orthorhombic Ga$_3$In$_2$P$_3$S$_3$ [No. 25]
functional: DFT-HSE06
calculated bandgap energy: 2.16 eV